HSE06 gives Mg2Zn3TeS4 (#160) a calculated band gap Eg of 1.5 eV.